Crystal, Space group, Case, Theory, Result
Li8TaO6, R-3, -, DFT-PBEsol, DOS within ~0.4 eV of E_F 0.342 states/eV per atom
Sc2HfIr2, #164, "(11-20) surface plane, 8.9 Å slab", DFT-PBEsol, surface energy σ 1.82 J m⁻²